{"formula": "amorphous InGaZnO4 with one O atom replaced by F", "case": "on the site of the oxygen atom that had bonds of 1.81, 2.00 and 2.10 Å to Ga, Zn and In, EF at the bottom of the conduction band, with respect to ½F2 and ½O2", "xc": "DD-PBE0", "remark": "a learned potential made the glass; not checked against measurements; one site in one model; includes a lasting rearrangement of the glass", "formation energy (charge -1) [eV]": 0.38}
{"formula": "surface-bound SiH3 on (10-11)-oriented hexagonal MoSi2 with silicon termination", "xc": "rev-vdW-DF2", "remark": "this method missed its lab check; some starts fell apart, so it may be short-lived", "formation energy (against SiH4(g) and H2(g)) [eV]": -0.80}
{"formula": "RuO(tmm) adsorbed on Ru(10-11)", "case": "tmm: trimethylenemethane", "xc": "rev-vdW-DF2", "remark": "this method missed its lab check", "formation energy (against Ru(s), CH4(g), H2O(g) and H2(g)) [eV]": 2.32}
{"formula": "MoCpCl adsorbed on Mo(110)", "xc": "RPBE//rev-vdW-DF2", "remark": "the same calculation in rev-vdW-DF2 missed its lab check", "formation energy (against Mo(s), CH4(g), HCl(g) and H2(g)) [eV]": 4.68}
{"formula": "Ir(CCHCHCHCH)(CH2CHCHCH2) (with cyclic CCHCHCHCH) adsorbed on the Ir(111) slab", "xc": "RPBE//rev-vdW-DF2", "remark": "the same calculation in rev-vdW-DF2 missed its lab check", "formation energy (against Ir(s), CH4(g) and H2(g)) [eV]": 11.21}
{"formula": "F on O's site in amorphous In-Zn oxide (In:Zn = 2:1)", "case": "mean over sites, Fermi level at the conduction band minimum, against ½F2 and ½O2", "xc": "HSE06 (relaxed in HSE06)", "remark": "a learned potential made the glass; not checked against measurements; some sites trap no further electrons", "formation energy (charge +1) [eV]": -1.55}
{"formula": "Ni(tmeda)Cl adsorbed on Al/Ni-terminated NiAl(110)", "case": "tmeda: tetramethylethylenediamine", "xc": "optB88-vdW//rev-vdW-DF2", "remark": "the same calculation in rev-vdW-DF2 missed its lab check; some starts fell apart, so it may be short-lived", "formation energy (against Ni(s), CH4(g), NH3(g), HCl(g) and H2(g)) [eV]": 3.31}
{"formula": "nitrogen substituting for oxygen in amorphous indium gallium oxide with In:Ga = 1:1", "case": "O site, pre-defect bonds 1.82/2.01 Å to Ga and 2.16/2.20 Å to In, EF = EC, vs. ½N2 and ½O2", "xc": "DD-PBE0", "remark": "a learned potential made the glass; not checked against measurements, and a related check on crystals missed; one site in one model; includes a lasting rearrangement of the glass", "formation energy (charge -1) [eV]": 3.73}
{"formula": "Al/Rh-terminated RhAl(110) with adsorbed CH3N(C)CH3", "xc": "RPBE//rev-vdW-DF2", "remark": "the same calculation in rev-vdW-DF2 missed its lab check", "formation energy (against CH4(g), NH3(g) and H2(g)) [eV]": 3.95}
{"formula": "CH2NH2 adsorbed on Si-terminated MnP-type RhSi(011) (axes b < a < c)", "xc": "r2SCAN+rVV10//rev-vdW-DF2", "remark": "the same calculation in rev-vdW-DF2 missed its lab check", "formation energy (against CH4(g), NH3(g) and H2(g)) [eV]": 0.43}
{"formula": "substitutional Cl at the O site in a-InGaZnO with In:Ga:Zn = 1:2:1", "case": "on the site of the oxygen atom that had bonds of 1.85, 1.94 and 2.27 Å to Ga, Zn and In, EF at the bottom of the conduction band, with respect to ½Cl2 and ½O2", "xc": "DFT-r2SCAN", "remark": "a learned potential made the glass; not checked against measurements; one site in one model", "formation energy (charge +1) [eV]": 0.92}
{"formula": "CH3NHC adsorbed on the Cu (111) facet", "xc": "r2SCAN+rVV10//rev-vdW-DF2", "remark": "the same calculation in rev-vdW-DF2 missed its lab check", "formation energy (against CH4(g), NH3(g) and H2(g)) [eV]": 3.18}
{"formula": "interstitial oxygen in amorphous indium gallium zinc oxide (In:Ga:Zn = 2:1:1)", "case": "at a site where it rests at charge 0 as a peroxide ion, with O bonded to In at 2.25 Å, In at 2.34 Å, and O bonded to In at 2.23 Å, In at 2.29 Å, In at 2.30 Å, Fermi level at the conduction band minimum, against ½O2", "xc": "HISS", "remark": "a learned potential made the glass; not checked against measurements, and a related check on crystals missed; a single hole may be bound too weakly; one site in one model; a lower form of another sort isn't counted", "formation energy (charge -1) [eV]": 0.02}
{"formula": "atomic O adsorbed on Rh(211) precovered with 1.7 hfac per nm²", "case": "1.78 nm² cell, hfac: hexafluoroacetylacetonate", "xc": "r2SCAN+rVV10//rev-vdW-DF2", "remark": "the same calculation in rev-vdW-DF2 missed its lab check on clean surfaces; the search may have missed a lower arrangement of the layer; the slab's lower magnetic state isn't used", "formation energy (against H2O(g) and H2(g)) [eV]": 0.15}
{"formula": "Co/Si-terminated CoSi(100) with adsorbed SiH2CH2CHCH2", "xc": "optB88-vdW//rev-vdW-DF2", "remark": "the same calculation in rev-vdW-DF2 missed its lab check", "formation energy (against CH4(g), SiH4(g) and H2(g)) [eV]": 0.76}
{"formula": "interstitial O in amorphous In-Zn-O with an In/Zn atomic ratio of 1/3", "case": "at a site where it rests at charge 0 as a peroxide ion, with O bonded to Zn at 1.95 Å, In at 2.21 Å, and O bonded to Zn at 1.95 Å, Zn at 2.06 Å, Fermi level at the conduction band minimum, against ½O2", "xc": "DD-PBE0", "remark": "a learned potential made the glass; not checked against measurements, and a related check on crystals missed; a single hole may be bound too weakly; one site in one model; includes a lasting rearrangement of the glass", "formation energy (charge -1) [eV]": 0.74}
{"formula": "substitutional N at the O site in a-InGaZnO with In:Ga:Zn = 1:3:2", "case": "site: O, original coordination: 2 Ga (1.84, 1.85 Å) + 1 Zn (1.99 Å), Fermi level: CBM, reference states: ½N2 and ½O2", "xc": "DFT-HSE06", "remark": "a learned potential made the glass; not checked against measurements, and a related check on crystals missed; a single hole may be bound too weakly; one site in one model", "formation energy (charge 0) [eV]": 4.53}
{"formula": "H interstitial in amorphous Ga2O3", "case": "mean over sites, EF = E_CBM, vs. ½H2", "xc": "HSE06 (relaxed in HSE06)", "remark": "a learned potential made the glass; not checked against measurements", "formation energy (charge +1) [eV]": 0.22, "formation energy (charge -1) [eV]": 0.26, "formation energy (charge -1, counting only the hydride at -1) [eV]": 0.51}
{"formula": "one added water molecule (whole or as two hydroxyls) in amorphous In-Ga-Zn oxide (In:Ga:Zn = 1:3:6)", "case": "at a site beside a void where it rests at charge 0 as two hydroxyls, with O bonded to Ga at 1.86 Å, Ga at 1.90 Å, and O bonded to Zn at 1.97 Å, Zn at 2.04 Å, Zn at 2.07 Å, Fermi level at the conduction band minimum, against water vapour", "xc": "HSE06 (relaxed in HSE06)", "remark": "a learned potential made the glass; not checked against measurements, and a related check on crystals missed; without dispersion; one site in one model", "formation energy (charge 0) [eV]": -1.54}
{"formula": "SiHN(C(CH3)(NCH(CH3)2))(CH(CH3)2) adsorbed on Ni/Si-terminated NiSi(010) (axes b < a < c)", "xc": "r2SCAN+rVV10//rev-vdW-DF2", "remark": "the same calculation in rev-vdW-DF2 missed its lab check", "formation energy (against CH4(g), NH3(g), SiH4(g) and H2(g)) [eV]": 4.94}
{"formula": "SiCl* on Si-terminated Mo5Si3(110)", "xc": "RPBE//rev-vdW-DF2", "remark": "the same calculation in rev-vdW-DF2 missed its lab check", "formation energy (against SiH4(g), HCl(g) and H2(g)) [eV]": -0.98}
{"formula": "fluorine substituting for oxygen in amorphous gallium zinc oxide with Ga:Zn = 1:5", "case": "on O site, pre-defect bond distances 1.82 Å to Ga and 1.94/2.07/2.11 Å to Zn, EC − EF = 0, w.r.t. ½F2 and ½O2", "xc": "DFT-HSE06", "remark": "a learned potential made the glass; not checked against measurements; one site in one model", "formation energy (charge +1) [eV]": -0.56}
{"formula": "OSiO adsorbed on Si-terminated IrSi(011) (axes b < a < c)", "xc": "optB88-vdW//rev-vdW-DF2", "remark": "the same calculation in rev-vdW-DF2 missed its lab check", "formation energy (against H2O(g), SiH4(g) and H2(g)) [eV]": -3.08}
{"formula": "N/Ti-terminated TiN(100) with adsorbed CH2OH", "xc": "RPBE//rev-vdW-DF2", "remark": "the same calculation in rev-vdW-DF2 missed its lab check", "formation energy (against CH4(g), H2O(g) and H2(g)) [eV]": 1.93}